Computed values

| compound | symmetry | case | method | remark | result | expt. |
|---|---|---|---|---|---|---|
| NbSr2InO6 | P4/mmm | - | DFT-r2SCAN | doubtful | mean electron mass 0.46 electron masses | - |
| BiAsSTe2 | - | two-dimensional structure | PBEsol+D3(BJ) | doubtful | ionization potential 5.1 eV | - |
| GeSe2 | I-42d | - | HSE06@PBE | - | calculated smallest direct gap 2.489 eV | GeSe2 (P21/c): band gap 2.5 eV (crystalline) |
| Zr2Ag | I4/mmm | - | PET-OMAD-S (machine-learned potential) | without LO-TO splitting | top optical phonon 203 cm⁻¹ | - |
| ordered W0.5Mo0.5Se1.5Te0.5 | P3m1 | -2.25% uniaxial strain along [11-20] | PBE0 | - | calculated band gap 1.9 eV | - |
| Nb3Ti3C4 | P3m1 | on the lattice of Ti3V3C4 | DFT-PBE | - | density of states within about 0.2 eV of the Fermi level 0.468 states/eV per atom | - |
| Mg3Hf2O7 | Cmc21 | - | MACE-MPA-0 (machine-learned potential) | - | volume 12 Å³ per atom | - |
| t-Te | - | - | DFT-HSE06 | - | calculated smallest direct gap 0.632 eV | band gap 0.33 eV (298 K) |
| SnCoLa2O6 | Fm-3m | at 2.5 GPa | DFT-PBE | - | lattice constant a 7.939 Å; density 7.320 g/cm³; mean distance to the nearest neighbour 2.114 Å; shortest distance from Co to its first shell of neighbours 1.926 Å; longest distance from Co to its first shell of neighbours 1.926 Å; change in volume -4.237 % | - |
| HfCrN | Cmmm | +1.12% shear strain between [100] and [001] | PET-OMat-S (machine-learned potential) | - | energy relative to the unstrained cell 0.425 meV/atom; shear stress 0.994 GPa | - |
| Ga2Al2N3As | P3m1 | - | rev-vdW-DF2 | - | density of states within about 0.2 eV of the Fermi level 0.140 states/eV per atom | - |
| ordered Si0.5Ge0.5 | Imm2 | - | GFN1-xTB (tight binding) | - | elastic Debye temperature 381.6 K | - |